Calculations on the reaction Te-O + NH3 → Te-NH2 + H-O of one molecule with one Te-O bond in amorphous TeO2 (at one 1.99 Å bond picked as typical, with the attacked Te bonded to 4 O, and the leaving O to 2 Te at an angle of 123° to the bond) with r2SCAN+rVV10 (remark: a learned potential made the glass) yield a calculated gap of the cell at Γ (before the molecule comes) of 3.00 eV and a calculated gap of the cell at Γ (with the molecule beside it, before it reacts) of 2.79 eV.
With RPBE//rev-vdW-DF2, we obtain for the reaction Ti(N(CH3)2)3(Cp)* → Ti(CH3NCH2)(N(CH3)2)2(Cp)* + H* on Si-terminated C54-TiSi2(111) precovered with 17.6 Ti per nm² (slab area 1.82 × 10⁻¹⁴ cm² per cell) (remark: the program warned about an electronic state; it binds differently on the clean surface) an energy of the transition state less that on the clean surface, both relative to the gas of -2.11 eV.
Calculations on the gas-phase reaction B(CH₃)₂(OCH₃) + CH₃OH → B(CH₃)(OCH₃)₂ + CH₄ with transition-state theory with Eckart tunneling on CCSD(T)//ωB97X-D3(BJ) (remark: the same calculation in ωB97M-V missed its lab check on rates) yield a log10 of the rate constant in cm³ molecule⁻¹ s⁻¹ (100 °C, high-pressure limit) of -31.6, a log10 of the rate constant in cm³ molecule⁻¹ s⁻¹ (200 °C, high-pressure limit) of -28.2, a log10 of the rate constant in cm³ molecule⁻¹ s⁻¹ (300 °C, high-pressure limit) of -25.9 and a log10 of the rate constant in cm³ molecule⁻¹ s⁻¹ (400 °C, high-pressure limit) of -24.2.
With r²SCAN, we obtain for H_i in a-In-Ga-Zn-O (In:Ga:Zn = 10:1:1) (177-atom cell, configuration 6, Fermi energy at the conduction band edge, ½H₂ reference) (remark: a learned potential made the glass; the activation energy is too high, to judge by measurements) a lowest formation energy plus long-range migration barrier (charge +1) of -0.45 eV.
With HSE06 on r2SCAN geometries, we obtain for an In atom (bonded to 5 O; 3.97 Å from the defect) at interstitial H (charge -1; as H on metal; nearest metals Zn at 1.6 Å, Zn at 1.7 Å, In at 3.0 Å, Zn at 3.0 Å and In at 3.1 Å) in amorphous InZnO_x (In/Zn = 1/3) (remark: such values missed their lab check, which had only other elements; a learned potential made the glass; the structure isn't a minimum in HSE06; usually not the lowest form at this charge) a quadrupole coupling C_Q of ¹¹⁵In of 109 MHz.
With harmonic transition-state theory on optB88-vdW//rev-vdW-DF2, we obtain for the reaction Co(tmeda)Cl2* → Co(CH3N(CH2)CH2CH2N(CH3)CH3)Cl2* + H* on Si-terminated CoSi2(111) precovered with 8.1 H per nm² (1.49 nm² cell, tmeda: tetramethylethylenediamine) (remark: the same calculation in rev-vdW-DF2 missed its lab check on clean surfaces' barriers; the layer has a lower arrangement that the search missed; the barrier may be far too high, as the path may not begin at the reactant's lowest pose; may be too fast, as any rise to the separated fragments isn't counted) a log10 of the reaction probability per collision from the gas (300 °C, if the layer doesn't block it) of -2.3.
Calculations on the short-circuited Cu/PbTiO₃/Cu heterostructure (tetragonal P4mm film, all layers (001)-oriented) (16 cation planes, bottom interface TiO₂-terminated, top interface PbO-terminated, fcc Cu electrodes taking the film's in-plane lattice constant, abrupt single-domain, final polarization toward the top from spontaneous switching of the opposite starting polarity, planes counted from the bottom) with r2SCAN+rVV10 (remark: not checked against measurements; the electrode is strained by up to 8.7%) yield a mean cation Bader charge in cation plane 13 of 2.30 e, a mean cation Bader charge in cation plane 14 of 1.43 e, a mean cation Bader charge in cation plane 15 of 2.30 e and a mean cation Bader charge in cation plane 16 of 1.04 e.
Calculations on Pt substituting for Ga (Pt_Ga) in GaP (charge +1, spin 1, about Cs symmetry, nucleus: Pt with 4 P at 2.31 to 2.34 Å, part of the defect and with the most spin) with PBEsol on HSE06 geometries (remark: the ground state is unsure) yield a net spin on the atom (in its Voronoi cell) of 0.500 electrons.
With ωB97M-V//ωB97X-D3(BJ), we obtain for the reactant complex of the gas-phase ligand exchange HfH2F2 + AlH3 → HfH3F + AlH2F (singlet) (remark: not checked against measurements) an enthalpy at 298 K relative to the separated reactants of -150.1 kJ/mol.
Calculations on a Si dangling bond (backed by two C and one N) with added SH near the interface of nitrided SiO2 on 4H-SiC(11-20) (distance 0.7 Å from interface 1 into 4H-SiC) with r²SCAN (remark: one site in one model; the site was built around H, so may be tight; a lower structure may be missing; its depth differs with its charge; not checked against measurements) yield a passivation reaction energy (negative if exothermic) exchanging atoms with orthorhombic S8 and H2 molecules (Fermi level at mid-gap of 4H-SiC) of -1.95 eV and a passivation reaction energy (negative if exothermic) from H2S, releasing 1/2 H2 (Fermi level at mid-gap of 4H-SiC) of -1.67 eV.
With r²SCAN, we obtain for Si substituting for Al at the coincidence interface of Al3Sc(111) with Si-terminated 3C-SiC(111) (substituting on the most compressed Al site, one solute atom per 1.16 nm², matched at 4:13 surface cells, rotated by 13.9°, SiC strained by 4.1% and 4.1%) (remark: not checked against measurements; an idealized interface, with no sites tried inside the SiC) a segregation energy from a substitutional site in bulk Al3Sc (negative if bound) of -0.32 eV.
Calculations on polar orthorhombic (Pca21) Hf0.5Zr0.5O2 with Sn on 6.25% of the cation sites ((111) film at 0% biaxial strain, one quasi-random Hf15Zr15Sn2O64 cell) with r²SCAN (remark: not checked against measurements) yield a calculated band gap (counting any defect levels) of 4.3 eV.
With PBEsol ΔSCF on r2SCAN+rVV10 geometries, we obtain for a surface Ga atom (bonded to 3 O, and to O of the adsorbate; 0.1 Å below the adsorbate-free surface's top heavy atom; Ga-O 1.76 to 1.87 Å, Ga-adsorbate O 1.94 Å) beside reacted HCOOH (split into CHO2 (on Ga) and H (on O)) on bare β-Ga2O3(010) (coverage 0.73 per nm²) (remark: its lab check passed, but had no case like this; the surface is metastable, as it has a lower form; its calibration, in a metal, may not carry over; other products may be lower) a core-level Ga 2p3/2 binding energy (from the vacuum level of the adsorbate-free surface, calibrated to one measured line) of 1122.88 eV.
With r2SCAN+rVV10//rev-vdW-DF2, we obtain for the elementary step HCHO* → CH₂* + O* on EtCp-covered Rh(111) (1.9 EtCp nm⁻²) (slab area 1.57 × 10⁻¹⁴ cm² per cell) (remark: the same calculation in rev-vdW-DF2 missed its lab check on clean surfaces' barriers; the slab's lower magnetic state isn't used; the clean surface's cell may differ in width) an energy of the transition state less that on the clean surface, both relative to the gas of 0.11 eV.
With HSE06, we obtain for P substituting for Si complexed with S substituting for O (P_Si–S_O) in alpha-quartz SiO₂ (P3₂21) (charge-state-specific ground-state geometry) (remark: the pair may not be bound; the supercell may bias an open shell's anisotropy; not checked against measurements) a lowest principal value of the elastic dipole (positive if it expands the crystal) (charge +2, Fermi level at the valence band top) of -4.2 eV, a middle principal value of the elastic dipole (positive if it expands the crystal) (charge +2, Fermi level at the valence band top) of -1.9 eV and a highest principal value of the elastic dipole (positive if it expands the crystal) (charge +2, Fermi level at the valence band top) of 4.3 eV.
With PBEsol ΔSCF on r2SCAN+rVV10 geometries, we obtain for an In atom (bonded to 3 C, and to O of the surface) of intact adsorbed InMe3 on AlN(101̄0) with one OH on each surface Al atom and one H on each surface N atom (1.08 nm⁻² coverage) (remark: its lab check passed, but had no case like this; the surface is metastable, as it has a lower form; its calibration, in a metal, may not carry over) a core-level In 3d5/2 binding energy (from the vacuum level of the adsorbate-free surface, calibrated to one measured line) of 448.53 eV.
With RPBE, we obtain for a single tin adatom at an A-type step, with its square microfacet, on Re(0001) an energy at the step's foot relative to the terrace of -0.931 eV.
Calculations on the reaction Ru(PhEt)(chd)* → Ru(PhEt)* + chd* on Ru(10-15) precovered with 5.9 O per nm² (1.69 nm² cell, PhEt: ethylbenzene, chd: 1,3-cyclohexadiene) with harmonic transition-state theory on RPBE//rev-vdW-DF2 (remark: a bond is so stretched that an adsorbate may be little more than its pieces; the layer rearranges into a higher form than its reference, and a lower one may exist; the barrier may be far too high, as the path may not begin at the reactant's lowest pose; the search may have missed a lower arrangement of the layer; only an estimate, as no saddle converged; may be too fast, as any rise to the separated fragments isn't counted; the reactant is unbound in this method, so this means little) yield a log10 of the forward rate constant in s⁻¹ (200 °C) of 13.0, a log10 of the forward rate constant in s⁻¹ (300 °C) of 13.1 and a log10 of the forward rate constant in s⁻¹ (400 °C) of 13.1.
Calculations on the H₂ adsorbate on the Ir(111) slab with a pre-existing adlayer of 2.5 Cp rings/nm² (slab area 1.61 × 10⁻¹⁴ cm² per cell) with RPBE//rev-vdW-DF2 (remark: the same calculation in rev-vdW-DF2 missed its lab check on clean surfaces; the clean surface's cell may differ in width) yield a change in adsorption energy from the clean surface (positive if weaker) of -0.02 eV.
Calculations on the reaction Ru(CO)4* → Ru(CO)3* + CO* on Ru/Si-terminated CsCl-type RuSi(110) precovered with 4.1 CO per nm² (slab area 0.97 × 10⁻¹⁴ cm² per cell) with harmonic transition-state theory on RPBE//rev-vdW-DF2 (remark: it may split as it lands; the barrier may be too high, as the path starts above the reactants' lowest state; the saddle has no imaginary mode on a rigid slab; may be too fast, as any rise to the separated fragments isn't counted) yield a log10 of the forward rate constant in s⁻¹ (200 °C) of 9.5, a log10 of the forward rate constant in s⁻¹ (300 °C) of 10.0 and a log10 of the forward rate constant in s⁻¹ (400 °C) of 10.3.
With r²SCAN, we obtain for monoclinic HfO₂, space group P21/c, doped with thulium (12.5% of cation sites) and containing 3.12% compensating oxygen vacancies (fully relaxed Hf₂₈Tm₄O₆₂ supercell, one special quasi-random structure) (remark: not checked against measurements) an energy relative to the polar Pca21 phase of -37.3 meV per formula unit.
Calculations on the gas-phase ion-pair formation e⁻ + SnCl3(SMe) → SnCl3⁻ + SMe⁺ (rearranged) + e⁻ with PBE0-D3(BJ)//ωB97X-D3(BJ) (remark: not checked against measurements) yield a thermochemical threshold energy at 0 K of 6.68 eV.
With r²SCAN, we obtain for a freestanding nanowire (growth direction [110], diameter 0.78 nm) of W₂N (I4₁/amd) (24-atom W₁₆N₈ repeat unit, axial transport at 300 K, atomic-sphere projection) (remark: partly reconstructed from the ideal cut; magnetic here, unlike the bulk, perhaps spuriously; functionals differ widely on its moments; its moments gain little, and may vanish with more k-points) a share of the ballistic conductance (on the undercoordinated atoms) of 55.0 %.
With r2SCAN+rVV10 with HSE06 band edges, we obtain for a W interstitial defect (Wᵢ) in rhombohedral Bi₂Te₃ (remark: a lower state may be missing; spin-orbit coupling matters here, and is left out; less sure for a partly filled d or f shell; this method missed its lab check) a transition level above valence band (+3/+2) of 0.69 eV, a transition level below conduction band (+3/+2) of 0.15 eV, a transition level above valence band (+2/0) of 0.71 eV and a transition level below conduction band (+2/0) of 0.13 eV.
With LAK with a full core hole on r2SCAN geometries, we obtain for an O atom (neighbours Ga at 1.86 Å (which has 4 O), In at 2.18 Å (6 O), In at 2.18 Å (6 O)) in amorphous In-Ga-Zn-O (In:Ga:Zn = 4:2:3) (pristine, quenched model 5, 1 eV broadening, energies calibrated against the measured ZnO peak) (remark: not checked against measurements; a learned potential made the glass) a peak cross-section of the O K-edge absorption (1st of 4 peaks) of 1.05 Mb, a peak cross-section of the O K-edge absorption (2nd of 4 peaks) of 0.80 Mb, a peak cross-section of the O K-edge absorption (3rd of 4 peaks) of 0.70 Mb and a peak cross-section of the O K-edge absorption (4th of 4 peaks) of 0.34 Mb.
With r2SCAN on r2SCAN+rVV10 geometries, we obtain for an N atom (in C6H18N3Sn; bonded to 2 C and Sn) of reacted Sn(NMe2)4 (split into C6H18N3Sn (on Ta) and C2H6N (on Ta)) on clean cubic TaN(100) in a distorted geometry (0.65 nm⁻² coverage) (remark: the thin slab distorts; the surface is metastable, as it has a lower form; other products may be lower; the hole is probably overscreened in this small cell) a Bader charge of N (with the core hole, counting its charge) of -1.19 e and an adsorbate's gain of Bader electrons with the core hole (which overstates the charge transfer) of 0.59.
With PBEsol at r2SCAN's lattice, we obtain for P substituting for N complexed with a F interstitial defect (P_N–Fᵢ) in GaN (Cs geometry, charge q = +1) a bond length F-P (at the defect) of 1.691 Å.
Calculations on Ir-site Si at the commensurate IrAl(110)/TaN(0001) heterointerface, with TaN in the WC structure type and Ta-terminated (lowest-energy site, one solute atom per 1.14 nm², 9:16 surface unit cell match, twist angle 5.9°, TaN strain -0.4% and -4.2%) with r²SCAN (remark: an idealized interface, with no sites tried inside the TaN) yield a shortest Si-Al distance from the solute of 2.45 Å, a shortest Si-Ta distance from the solute of 2.56 Å, a shortest Si-Ir distance from the solute of 2.66 Å, a Hirshfeld magnetic moment of the Si solute of 0.00 μB and a Voronoi volume of the Si solute of 14.5 Å³.
With HSE06-D3//r2SCAN+rVV10, we obtain for CO on a fluorinated bixbyite In₂O₃(111) slab with 10.1 surface F per nm² (0.56 intact molecules per nm²) (remark: not checked against measurements; one of several forms of this termination) an adsorption energy (negative if bound) of -0.54 eV.
Calculations on the reaction O(g) → O(surface) on O-adsorbed NiSi(010) (0.9 atoms/nm² on the bare surface, Pnma setting with b shortest) (periodic surface cell, 1.13 nm² in area) with rev-vdW-DF2//r2SCAN+rVV10 (remark: not checked against measurements; a rebuilt layer, which a real surface needn't reach; the starting surface has a lower form) yield a mean reaction energy (from zero up to this coverage) of -6.61 eV.
Calculations on perovskite BaTiO3 with 4 Na for Ba and 4 Nb for Ti in 8 formula units (one quasi-random cell, stress-free, space group Cc) with DD-PBE0 on r2SCAN+rVV10 geometries (remark: not checked against measurements) yield a calculated band gap of 3.3 eV.
With PBE0-D3(BJ)/SMD//B3LYP-D4 with no outer waters, we obtain for the aqueous conversion of [Ce(C5H8NO2)(H2O)7]²⁺ (tricapped trigonal prismatic, doublet, ligand bound by 1 amine N and 1 carboxyl O) to [Ce(C5H8NO2)(H2O)7]²⁺ (square antiprismatic, doublet, ligand bound by 1 carboxyl O) (ligand, in any protonation state: L-prolinate) (remark: not checked against measurements) a standard Gibbs energy change at 25 °C of 0.7 kJ/mol.